Simulation summary

| crystal | case | functional | remark | electron affinity χ [eV] |
|---|---|---|---|---|
| HfSSe | nanosheet | GGA-PBEsol | - | 5.03 |
| CrFeBr$_{6}$ | nanosheet | HSE | not the ground state; doubtful | 5.12 |